1. CsCaHCl2 (space group P4/mmm): r2SCAN+rVV10 electric field gradient (EFG) V_zz at chlorine nuclei 3.32 ×10²¹ V/m², η_Q(Cl) 0.44, unsigned quadrupole coupling constant (QCC) of Cl 6.57 MHz, Cl NQR frequency ν_NQR (highest line) 3.39 MHz
2. K4CaU3S12 (space group Im-3m): r2SCAN+rVV10 electric field gradient (EFG) V_zz at potassium nuclei 0.118 ×10²¹ V/m², η_Q(K) 0.00, unsigned quadrupole coupling constant (QCC) of K 0.173 MHz, K NQR frequency ν_NQR (highest line) 0.086 MHz, electric field gradient (EFG) V_zz at calcium nuclei 0.00 ×10²¹ V/m²
3. CoNiPd4 (space group Cmmm): DFT-r2SCAN electric field gradient (EFG) V_zz at cobalt nuclei -3.61 ×10²¹ V/m², η_Q(Co) 0.10, unsigned quadrupole coupling constant (QCC) of Co 36.7 MHz, Co NQR frequency ν_NQR (highest line) 7.85 MHz, electric field gradient (EFG) V_zz at nickel nuclei 3.55 ×10²¹ V/m², η_Q(Ni) 0.81
4. Ca2CdSnBr8 (space group P2/m): r2SCAN+rVV10 electric field gradient (EFG) V_zz at tin nuclei -2.20 ×10²¹ V/m², η_Q(Sn) 0.47
5. Nb2Ru5GaSi2 (space group P4/mbm): DFT-r2SCAN electric field gradient (EFG) V_zz at niobium nuclei 8.63 ×10²¹ V/m², η_Q(Nb) 0.49, unsigned quadrupole coupling constant (QCC) of Nb 66.7 MHz, Nb NQR frequency ν_NQR (highest line) 10.9 MHz, electric field gradient (EFG) V_zz at gallium nuclei 2.85 ×10²¹ V/m², η_Q(Ga) 0.00
6. La4GeTe2Se (space group P2/m): r2SCAN+rVV10 electric field gradient (EFG) V_zz at germanium nuclei -0.82 ×10²¹ V/m², η_Q(Ge) 0.84, unsigned quadrupole coupling constant (QCC) of Ge 3.87 MHz, Ge NQR frequency ν_NQR (highest line) 0.606 MHz, electric field gradient (EFG) V_zz at selenium nuclei -1.42 ×10²¹ V/m², η_Q(Se) 0.04
7. Y2Mg17Ru4 (space group I-42m): DFT-r2SCAN electric field gradient (EFG) V_zz at yttrium nuclei 3.42 ×10²¹ V/m², η_Q(Y) 0.23, electric field gradient (EFG) V_zz at ruthenium nuclei 11.7 ×10²¹ V/m², η_Q(Ru) 0.12, unsigned quadrupole coupling constant (QCC) of Ru 130 MHz, Ru NQR frequency ν_NQR (highest line) 38.9 MHz
8. Pd3CuAg2 (space group P-3m1): DFT-r2SCAN electric field gradient (EFG) V_zz at copper nuclei -1.92 ×10²¹ V/m², η_Q(Cu) 0.00, unsigned quadrupole coupling constant (QCC) of Cu 10.2 MHz, Cu NQR frequency ν_NQR (highest line) 5.11 MHz, electric field gradient (EFG) V_zz at silver nuclei -2.97 ×10²¹ V/m², η_Q(Ag) 0.00
9. MgAu4Zn3 (space group P4/mmm): DFT-r2SCAN electric field gradient (EFG) V_zz at magnesium nuclei -0.13 ×10²¹ V/m², η_Q(Mg) 0.00, unsigned quadrupole coupling constant (QCC) of Mg 0.627 MHz, Mg NQR frequency ν_NQR (highest line) 0.188 MHz
10. Ca2AgAl (space group P4/mmm): DFT-r2SCAN electric field gradient (EFG) V_zz at aluminum nuclei -1.67 ×10²¹ V/m², η_Q(Al) 0.00, unsigned quadrupole coupling constant (QCC) of Al 5.92 MHz, Al NQR frequency ν_NQR (highest line) 1.77 MHz
11. Cs3AuSe (space group P21/m): r2SCAN+rVV10 electric field gradient (EFG) V_zz at selenium nuclei 3.17 ×10²¹ V/m², η_Q(Se) 0.55
12. CaRhAs2 (space group I4/mmm): DFT-r2SCAN electric field gradient (EFG) V_zz at calcium nuclei -0.84 ×10²¹ V/m², η_Q(Ca) 0.00, unsigned quadrupole coupling constant (QCC) of Ca 0.831 MHz, Ca NQR frequency ν_NQR (highest line) 0.178 MHz, electric field gradient (EFG) V_zz at rhodium nuclei 1.40 ×10²¹ V/m², η_Q(Rh) 0.00
13. C10H12AgAsF6N4 (space group C2/c): r2SCAN+rVV10 electric field gradient (EFG) V_zz at silver nuclei -24.4 ×10²¹ V/m², η_Q(Ag) 0.05, electric field gradient (EFG) V_zz at arsenic nuclei -2.74 ×10²¹ V/m², η_Q(As) 0.29, unsigned quadrupole coupling constant (QCC) of As 20.6 MHz, As NQR frequency ν_NQR (highest line) 10.4 MHz
14. MgPtSn (space group Pnma): DFT-r2SCAN electric field gradient (EFG) V_zz at magnesium nuclei 1.77 ×10²¹ V/m², η_Q(Mg) 0.05, unsigned quadrupole coupling constant (QCC) of Mg 8.53 MHz, Mg NQR frequency ν_NQR (highest line) 2.56 MHz, electric field gradient (EFG) V_zz at tin nuclei -13.5 ×10²¹ V/m², η_Q(Sn) 0.55
15. RbCuUSe3 (space group Cmcm): r2SCAN+rVV10 electric field gradient (EFG) V_zz at rubidium nuclei -1.62 ×10²¹ V/m², η_Q(Rb) 0.95, unsigned quadrupole coupling constant (QCC) of Rb 5.24 MHz, Rb NQR frequency ν_NQR (highest line) 2.99 MHz, electric field gradient (EFG) V_zz at copper nuclei -0.48 ×10²¹ V/m², η_Q(Cu) 0.76
16. Hg4SiS6 (space group Cc): DFT-r2SCAN electric field gradient (EFG) V_zz at silicon nuclei -0.93 ×10²¹ V/m², η_Q(Si) 0.91
17. LaInO3 (space group P63cm): DFT-r2SCAN electric field gradient (EFG) V_zz at indium nuclei -16.8 ×10²¹ V/m², η_Q(In) 0.04, unsigned quadrupole coupling constant (QCC) of In 314 MHz, In NQR frequency ν_NQR (highest line) 52.4 MHz
18. RbY2CuS4 (space group Cmcm): DFT-r2SCAN electric field gradient (EFG) V_zz at rubidium nuclei -2.05 ×10²¹ V/m², η_Q(Rb) 0.10, unsigned quadrupole coupling constant (QCC) of Rb 6.62 MHz, Rb NQR frequency ν_NQR (highest line) 3.31 MHz, electric field gradient (EFG) V_zz at yttrium nuclei 1.19 ×10²¹ V/m², η_Q(Y) 0.16
19. In2Ga4Bi (space group P2/m): DFT-r2SCAN electric field gradient (EFG) V_zz at indium nuclei 4.36 ×10²¹ V/m², η_Q(In) 0.88, unsigned quadrupole coupling constant (QCC) of In 81.4 MHz, In NQR frequency ν_NQR (highest line) 12.7 MHz, electric field gradient (EFG) V_zz at bismuth nuclei 22.7 ×10²¹ V/m², η_Q(Bi) 0.70
20. hexagonal Sc3In (space group P63/mmc): DFT-r2SCAN electric field gradient (EFG) V_zz at scandium nuclei -0.79 ×10²¹ V/m², η_Q(Sc) 0.65, unsigned quadrupole coupling constant (QCC) of Sc 4.20 MHz, Sc NQR frequency ν_NQR (highest line) 0.861 MHz, electric field gradient (EFG) V_zz at indium nuclei 0.68 ×10²¹ V/m², η_Q(In) 0.00
21. Fe2Al3 (space group I4/mmm): DFT-r2SCAN electric field gradient (EFG) V_zz at iron nuclei 0.47 ×10²¹ V/m², η_Q(Fe) 0.25
22. YTiTaO6 (space group P21/c): DFT-r2SCAN electric field gradient (EFG) V_zz at tantalum nuclei -16.0 ×10²¹ V/m², η_Q(Ta) 0.82, unsigned quadrupole coupling constant (QCC) of Ta 1229 MHz, Ta NQR frequency ν_NQR (highest line) 245 MHz
23. Sc2FeB6 (space group Pbam): DFT-r2SCAN electric field gradient (EFG) V_zz at iron nuclei -3.25 ×10²¹ V/m², η_Q(Fe) 0.90
24. Mg14MnCrO16 (space group Pmmm): r2SCAN+U electric field gradient (EFG) V_zz at manganese nuclei -2.53 ×10²¹ V/m², η_Q(Mn) 0.12, unsigned quadrupole coupling constant (QCC) of Mn 20.2 MHz, Mn NQR frequency ν_NQR (highest line) 6.03 MHz, electric field gradient (EFG) V_zz at chromium nuclei -7.57 ×10²¹ V/m², η_Q(Cr) 0.90
25. pyrochlore ruthenate Eu2Ru2O7: DFT-r2SCAN electric field gradient (EFG) V_zz at ruthenium nuclei -14.3 ×10²¹ V/m², η_Q(Ru) 0.26, unsigned quadrupole coupling constant (QCC) of Ru 159 MHz, Ru NQR frequency ν_NQR (highest line) 47.1 MHz
26. CsKAgBr3 (space group P21/m): r2SCAN+rVV10 electric field gradient (EFG) V_zz at cesium nuclei -3.62 ×10²¹ V/m², η_Q(Cs) 0.89, unsigned quadrupole coupling constant (QCC) of Cs 0.300 MHz, Cs NQR frequency ν_NQR (highest line) 0.059 MHz, electric field gradient (EFG) V_zz at potassium nuclei 0.34 ×10²¹ V/m², η_Q(K) 0.31
27. SrRh2PdGa4 (space group R-3m): DFT-r2SCAN electric field gradient (EFG) V_zz at strontium nuclei 0.65 ×10²¹ V/m², η_Q(Sr) 0.00, unsigned quadrupole coupling constant (QCC) of Sr 4.76 MHz, Sr NQR frequency ν_NQR (highest line) 0.793 MHz
28. FrSc(CO3)2 (space group C2/c): DFT-r2SCAN electric field gradient (EFG) V_zz at francium nuclei 14.8 ×10²¹ V/m², η_Q(Fr) 0.77, electric field gradient (EFG) V_zz at scandium nuclei -2.65 ×10²¹ V/m², η_Q(Sc) 0.13, unsigned quadrupole coupling constant (QCC) of Sc 14.1 MHz, Sc NQR frequency ν_NQR (highest line) 3.01 MHz
29. Pt6Cu2Al (space group P42/mnm): DFT-r2SCAN electric field gradient (EFG) V_zz at copper nuclei -1.34 ×10²¹ V/m², η_Q(Cu) 0.10, unsigned quadrupole coupling constant (QCC) of Cu 7.13 MHz, Cu NQR frequency ν_NQR (highest line) 3.57 MHz, electric field gradient (EFG) V_zz at aluminum nuclei 1.10 ×10²¹ V/m², η_Q(Al) 0.93
30. TiNb5Co6 (space group Immm): DFT-r2SCAN electric field gradient (EFG) V_zz at titanium nuclei 0.26 ×10²¹ V/m², η_Q(Ti) 0.98, unsigned quadrupole coupling constant (QCC) of Ti 1.54 MHz, Ti NQR frequency ν_NQR (highest line) 0.297 MHz
31. BaPdCuGa2 (space group P4/nmm): DFT-r2SCAN electric field gradient (EFG) V_zz at barium nuclei -7.62 ×10²¹ V/m², η_Q(Ba) 0.00, unsigned quadrupole coupling constant (QCC) of Ba 43.5 MHz, Ba NQR frequency ν_NQR (highest line) 21.7 MHz, electric field gradient (EFG) V_zz at palladium nuclei 4.82 ×10²¹ V/m², η_Q(Pd) 0.00
32. InVF6 (space group R-3): r2SCAN+U electric field gradient (EFG) V_zz at indium nuclei -0.92 ×10²¹ V/m², η_Q(In) 0.00, unsigned quadrupole coupling constant (QCC) of In 17.2 MHz, In NQR frequency ν_NQR (highest line) 2.86 MHz, electric field gradient (EFG) V_zz at vanadium nuclei 8.19 ×10²¹ V/m², η_Q(V) 0.00